Calculated properties

Calculations on a complex of the oxygen vacancy and a substitutional carbon impurity at the oxygen site in β-Ga2O3 (at O sites with 4 Ga neighbors (average 2.01 Å) and 3 Ga neighbors (average 1.87 Å), spin moment 1 μB in the +3 charge state and 0 μB in the +2 charge state) with HISS (remark: one charge is never the lowest (negative U); the pair isn't bound at some charges; the host also self-traps holes; from an extrapolated curve; such barriers missed their lab check, and real ones can be far lower) yield a hole capture barrier Eb (classical, CCD, initial charge state q = +2) of 0.05 eV.
Calculations on the scandium vacancy in cubic Sc2O3 (Sc sublattice position coordinated by 6 O atoms, mean separation 2.12 Å, total spin magnetization 0 μB (charge state -1), 1 μB (charge state -2), metastable state of the -2 defect) with DD-r²SCAN (remark: one charge is never the lowest (negative U); a lower electronic state was found; the carrier changes its orbital on the way; one vibration describes it poorly; from an extrapolated curve; such barriers missed their lab check, and real ones can be far lower) yield a height of the crossing point above the initial-state minimum in the configuration coordinate diagram, electron capture at q = -1 of 0.00 eV.
With DD-r²SCAN, we obtain for a substitutional lithium impurity at the gallium site in GaP (μ_tot(q = -1) = 1 μB, μ_tot(q = -2) = 0 μB) (remark: from an extrapolated curve; such barriers missed their lab check, and real ones can be far lower) a height of the crossing point above the initial-state minimum in the configuration coordinate diagram, electron capture at q = -1 of 2.37 eV and a nonradiative hole capture barrier in the Marcus approximation, charge state -2 before capture of 0.20 eV.
Calculations on oxygen in an interstitial position in AlN (μ_tot(q = 0) = 0 μB, μ_tot(q = -1) = 1 μB) with DD-r²SCAN (remark: one charge is never the lowest (negative U); the carrier changes its orbital on the way; one vibration describes it poorly; from an extrapolated curve; such barriers missed their lab check, and real ones can be far lower) yield a height of the crossing point above the initial-state minimum in the configuration coordinate diagram, electron capture at q = 0 of 0.36 eV, an electron capture barrier from Marcus theory (initial charge state 0) of 0.15 eV and a nonradiative hole capture barrier in the Marcus approximation, charge state -1 before capture of 0.02 eV.
With DD-r²SCAN, we obtain for Ni on Ga's site in zinc-blende GaSb [F-43m] (net spin 2 μB at charge -1 and 1 μB at charge -2) (remark: such barriers missed their lab check, and real ones can be far lower) a height of the crossing point above the initial-state minimum in the configuration coordinate diagram, electron capture at q = -1 of 0.02 eV, an electron capture barrier from Marcus theory (initial charge state -1) of 0.02 eV and a nonradiative hole capture barrier in the Marcus approximation, charge state -2 before capture of 0.81 eV.
With HSE06, we obtain for a substitutional osmium impurity at the indium site in bixbyite In2O3 (at the In site with 6 O neighbors (average distance 2.18 Å), spin moment 3 μB in the +2 charge state and 2 μB in the +1 charge state) (remark: the host also self-traps holes; such barriers missed their lab check, and real ones can be far lower) a hole capture barrier Eb (classical, CCD, initial charge state q = +1) of 0.64 eV and a nonradiative hole capture barrier in the Marcus approximation, charge state +1 before capture of 0.65 eV.
Calculations on Ge on Ga's site next to a vacancy of N in wurtzite GaN [P63mc] (net spin 0 μB at charge +2 and 1 μB at charge +1, in a metastable form at charge +1) with r²SCAN (remark: the pair isn't bound at some charges; from an extrapolated curve; such barriers missed their lab check, and real ones can be far lower) yield a height of the crossing point above the initial-state minimum in the configuration coordinate diagram, electron capture at q = +2 of 0.00 eV.
With DD-r²SCAN, we obtain for a complex of a substitutional carbon impurity at the nitrogen site and a substitutional boron impurity at the silicon site in β-Si3N4 (N sublattice position coordinated by 3 Si atoms, mean separation 1.74 Å, total spin magnetization 1 μB (charge state -1), 0 μB (charge state -2), metastable state of the -1 defect) (remark: the pair isn't bound at some charges; such barriers missed their lab check, and real ones can be far lower) a height of the crossing point above the initial-state minimum in the configuration coordinate diagram, electron capture at q = -1 of 1.96 eV and an electron capture barrier from Marcus theory (initial charge state -1) of 1.72 eV.
Calculations on tungsten in an interstitial position in monoclinic HfO2 (μ_tot(q = +2) = 0 μB, μ_tot(q = +1) = 1 μB) with HISS (remark: such barriers missed their lab check, and real ones can be far lower) yield a height of the crossing point above the initial-state minimum in the configuration coordinate diagram, electron capture at q = +2 of 0.12 eV and an electron capture barrier from Marcus theory (initial charge state +2) of 0.07 eV.
With r²SCAN, we obtain for a complex of hydrogen in an interstitial position and a substitutional fluorine impurity at the oxygen site in low quartz (SiO2) (overall spin moment 0 μB when the defect charge is +2, 1 μB when it is +1, metastable arrangement when it is +1) (remark: one charge is never the lowest (negative U); the pair isn't bound at some charges; the carrier changes its orbital on the way; one vibration describes it poorly; from an extrapolated curve; such barriers missed their lab check, and real ones can be far lower) a height of the crossing point above the initial-state minimum in the configuration coordinate diagram, electron capture at q = +2 of 0.03 eV, an electron capture barrier from Marcus theory (initial charge state +2) of 0.00 eV, a hole capture barrier Eb (classical, CCD, initial charge state q = +1) of 0.01 eV and a nonradiative hole capture barrier in the Marcus approximation, charge state +1 before capture of 0.07 eV.
With r²SCAN, we obtain for a complex of substitutional tellurium and substitutional platinum in Si (μ_tot(q = +2) = 0 μB, μ_tot(q = +1) = 1 μB) (remark: from an extrapolated curve; such barriers missed their lab check, and real ones can be far lower) a height of the crossing point above the initial-state minimum in the configuration coordinate diagram, electron capture at q = +2 of 2.28 eV.
Calculations on Ge on Cd's site in zinc-blende CdTe [F-43m] (net spin 0 μB at charge +2 and 1 μB at charge +1) with HISS (remark: from an extrapolated curve; such barriers missed their lab check, and real ones can be far lower) yield a height of the crossing point above the initial-state minimum in the configuration coordinate diagram, electron capture at q = +2 of 0.34 eV.
Calculations on Si on Hf's site next to a vacancy of O in HfZrO4 [Pc] (on the O site with 2 Hf + 1 Zr neighbours at a mean 2.11 Å, net spin 1 μB at charge -1 and 0 μB at charge -2) with r²SCAN (remark: it has rearranged away from the named sites; such barriers missed their lab check, and real ones can be far lower) yield a height of the crossing point above the initial-state minimum in the configuration coordinate diagram, electron capture at q = -1 of 0.06 eV and an electron capture barrier from Marcus theory (initial charge state -1) of 0.05 eV.
With HSE06, we obtain for a substitutional cobalt impurity at the lanthanum site in A-type La2O3 (μ_tot(q = +3) = 5 μB, μ_tot(q = +2) = 6 μB) (remark: the same atoms are lower as another defect; may be a broken-symmetry spin state; the spin is unsure; the host also self-traps holes; from an extrapolated curve; such barriers missed their lab check, and real ones can be far lower) a hole capture barrier Eb (classical, CCD, initial charge state q = +2) of 0.08 eV and a nonradiative hole capture barrier in the Marcus approximation, charge state +2 before capture of 0.08 eV.
With DD-r²SCAN, we obtain for a substitutional niobium impurity at the germanium site in rutile GeO2 (μ_tot(q = +1) = 0 μB, μ_tot(q = 0) = 1 μB) (remark: such barriers missed their lab check, and real ones can be far lower) a height of the crossing point above the initial-state minimum in the configuration coordinate diagram, electron capture at q = +1 of 0.17 eV, an electron capture barrier from Marcus theory (initial charge state +1) of 0.17 eV, a hole capture barrier Eb (classical, CCD, initial charge state q = 0) of 1.92 eV and a nonradiative hole capture barrier in the Marcus approximation, charge state 0 before capture of 1.82 eV.
With HISS, we obtain for a substitutional mercury impurity at the aluminum site in α-Al2O3 [R-3c, #167] (μ_tot(q = -2) = 1 μB, μ_tot(q = -3) = 0 μB) (remark: such barriers missed their lab check, and real ones can be far lower) a height of the crossing point above the initial-state minimum in the configuration coordinate diagram, electron capture at q = -2 of 0.01 eV and an electron capture barrier from Marcus theory (initial charge state -2) of 0.01 eV.
With r²SCAN, we obtain for a substitutional ruthenium impurity at the zinc site in ZnO (overall spin moment 4 μB when the defect charge is +2, 5 μB when it is +1, metastable arrangement when it is +2) (remark: one vibration describes it poorly; such barriers missed their lab check, and real ones can be far lower) a hole capture barrier Eb (classical, CCD, initial charge state q = +1) of 0.47 eV.
Calculations on a substitutional silver impurity at the indium site in InP (μ_tot(q = -1) = 1 μB, μ_tot(q = -2) = 0 μB) with HSE06 (remark: such barriers missed their lab check, and real ones can be far lower) yield a height of the crossing point above the initial-state minimum in the configuration coordinate diagram, electron capture at q = -1 of 0.53 eV, an electron capture barrier from Marcus theory (initial charge state -1) of 0.66 eV and a nonradiative hole capture barrier in the Marcus approximation, charge state -2 before capture of 0.52 eV.
Calculations on a substitutional mercury impurity at the titanium site in tetragonal SrTiO3 (μ_tot(q = -1) = 1 μB, μ_tot(q = -2) = 0 μB) with DD-r²SCAN (remark: one charge is never the lowest (negative U); the carrier changes its orbital on the way; depends on the cell's size; may include a distortion of the host itself; from an extrapolated curve; such barriers missed their lab check, and real ones can be far lower) yield a hole capture barrier Eb (classical, CCD, initial charge state q = -2) of 0.01 eV.
With r²SCAN, we obtain for the arsenic vacancy in AlAs (μ_tot(q = +3) = 0 μB, μ_tot(q = +2) = 1 μB) (remark: one charge is never the lowest (negative U); such barriers missed their lab check, and real ones can be far lower) a hole capture barrier Eb (classical, CCD, initial charge state q = +2) of 0.08 eV and a nonradiative hole capture barrier in the Marcus approximation, charge state +2 before capture of 0.07 eV.
With HSE06, we obtain for Co on Si's site in Si2N2O [Cmc21] (net spin 5 μB at charge 0 and 4 μB at charge -1) (remark: such barriers missed their lab check, and real ones can be far lower) a hole capture barrier Eb (classical, CCD, initial charge state q = -1) of 0.15 eV and a nonradiative hole capture barrier in the Marcus approximation, charge state -1 before capture of 0.14 eV.
With DD-r²SCAN, we obtain for a substitutional copper impurity at the titanium site in anatase TiO2 [I4_1/amd, #141] (μ_tot(q = 0) = 3 μB, μ_tot(q = -1) = 2 μB) (remark: the same atoms are lower as another defect; the host also self-traps holes; from an extrapolated curve; such barriers missed their lab check, and real ones can be far lower) a hole capture barrier Eb (classical, CCD, initial charge state q = -1) of 0.00 eV and a nonradiative hole capture barrier in the Marcus approximation, charge state -1 before capture of 0.00 eV.
With DD-r²SCAN, we obtain for a substitutional osmium impurity at the tin site in rutile SnO2 [P4_2/mnm, #136] (overall spin moment 2 μB when the defect charge is +2, 3 μB when it is +1, metastable arrangement when it is +2) (remark: such barriers missed their lab check, and real ones can be far lower) a height of the crossing point above the initial-state minimum in the configuration coordinate diagram, electron capture at q = +2 of 0.97 eV, an electron capture barrier from Marcus theory (initial charge state +2) of 1.18 eV and a nonradiative hole capture barrier in the Marcus approximation, charge state +1 before capture of 0.01 eV.
Calculations on Mn on Y's site in cubic Y2O3 [Ia-3] (on the Y site with 6 O neighbours at a mean 2.28 Å, net spin 3 μB at charge +1 and 4 μB at charge 0) with HSE06 (remark: from an extrapolated curve; such barriers missed their lab check, and real ones can be far lower) yield a height of the crossing point above the initial-state minimum in the configuration coordinate diagram, electron capture at q = +1 of 1.03 eV.